Within ωB97M-V/SMD//B3LYP-D4 with no outer waters, [Si(OH)3(H2O)2]+ in aqueous media (five-coordinate TBP, S = 0) is found to have a smallest Si–O(hydroxide) Wiberg bond index (WBI) of 0.75, a WBI_max(Si–OH) of 0.76, a lowest Si–H2O bond order (Wiberg) of 0.38 and a maximum Si–OH₂ Wiberg bond index of 0.39.